Computed values

With MS0, we obtain for nickel-site cadmium (Cd(Ni)) in rhombohedral BiF6Ni (R-3) (site fraction 1/4) (remark: doubtful: the cells may differ in a second way, such as a distortion that only some of them made, so their differences needn't come from the stated change) a largest on-site spin moment of 0.856 Bohr magnetons.
With r2SCAN+D4, we obtain for the neutral bismuth vacancy (V(Bi)) (next to 3 I, 2 S and 1 Te) in a sheet of Bi2I2STe (36-atom simulation cell) (remark: doubtful) a valence band maximum below the vacuum level of 5.84 eV.
Calculations on Al substituting for Pb in Ra2PbTeO6 (Fm-3m) (1 in 4) with PBEsol (remark: doubtful) yield a ΔE_sub of -1.48 eV.
Calculations on Gd3YSc4O12 (Pm) with PBEsol yield a v_L (polycrystal) of 6.757 km/s, a S-wave velocity of the polycrystalline material of 3.669 km/s, a Θ_D (elastic) of 528.9 K and a hole eff. mass (directional harmonic avg.) of 1.027 m_0.
Calculations on a neutral Mn vacancy in V6MnIn (Pm-3) (32-atom cell, from the pure elements) with HSE06 (remark: doubtful: it includes the strain energy of another functional's geometry) yield a ΔE_f of 1.14 eV.
With r2SCAN+rVV10, we obtain for tetragonal Au8Co (I4/mmm) (remark: not the ground state; doubtful: the run may have ended in a false, metastable or unconverged electronic or spin state) a net spin moment of 0.23 Bohr magnetons per atom.
With r2SCAN, we obtain for Ga substituting for Zn (site 3 of 3) in Zn5S2Se3 (Cm) (1 in 15) a unit cell dimension a of 6.827 Å, a unit-cell parameter b of 19.82 Å, a c-axis lattice parameter of 3.935 Å, a doped-site bond distance d_avg, averaged over the 4 nearest neighbours of 2.543 Å and a per-atom volume change ΔV/V_0 of 1.575 %.
Calculations on aluminum-site gallium (Ga(Al)) (site 2 of 4) in monoclinic Al8Hf3Sc (Cm) (site fraction 1/24) with r2SCAN yield a density of states within about 0.4 eV of the Fermi energy of 0.331 states/eV per atom.
Calculations on monoclinic Au2F8Mg (C2/m) with rVV10 (remark: without LO-TO splitting) yield a highest Γ-point phonon frequency of 574 cm-1.
Calculations on tellurium-site selenium (Se(Te)) (next to 2 Cd and 2 Mg) in tetragonal ordered Mg0.75Cd0.25Te (P-4m2) (site fraction 1/16) with r2SCAN+D3(BJ) yield a ΔE_sub of -0.55 eV.
With HSE06, we obtain for the (111) surface of MgGa3 (Pm-3m) (11.9 Å film) a calculated electronic band gap of 0.00 eV.
With r2SCAN, we obtain for the neutral molybdenum vacancy (V(Mo)) in tetragonal Mo2Nb3 (I4/mmm) (25-atom simulation cell) a density of states within about 0.4 eV of the Fermi energy of 0.840 states/eV per atom.
Calculations on a slab model of the (100) surface of NbRh5 (about 8 Å thick, with molybdenum in place of the outermost niobium) with PBEsol yield a mean distance to the closest neighbouring atom of 2.580 Å, a thickness t measured between outermost atomic centres of 5.664 Å and a first-neighbor distance from a substitutional site to the film's host atoms of 2.531 Å.
Calculations on chromium-site vanadium (site 1 of 2) in trigonal C2CrMo (P-3m1) (site fraction 1/8) with HSE06 yield a ΔE_sub of -1.75 eV.
Calculations on the (10-10) surface of La3RhPt2Sn3 (P-62m) (13.1 Å film) with r2SCAN+SOC (remark: doubtful: it includes the strain energy of another functional's geometry) yield an E_surf of 1.18 J/m^2.
With HSE06, we obtain for the (11-20) facet of rhombohedral ordered CdS0.75Te0.25 (R3m) (6.3 Å thick layer) a mean distance to the closest neighbouring atom of 2.527 Å, a slab thickness between the outermost nuclei of 5.147 Å and a shortest interatomic contact of 2.461 Å.